With r2SCAN, we obtain for Mo2C (space group Pbcn) (ζ-Fe2N-type structure, axes a < c < b, in tension along [010], other stresses relaxed) (remark: past the first instability in r2SCAN) a minimum Mo–C distance at maximum stress among atoms that are neighbors in the unstrained crystal of 2.02 Å and a maximum Mo–C bond length at peak stress (bonds as defined in the unstrained crystal) of 2.27 Å.